neutral complex [Ag(CH₂N₅)(H₂O)] in water, linear, singlet, ligand bound by 1 ring N; ligand, in any protonation state: 5-aminotetrazolate | ωB97M-V/SMD//B3LYP-D4 with no outer waters | Ag–N(ring) WBI 0.33 | Ag–O(H2O) WBI 0.18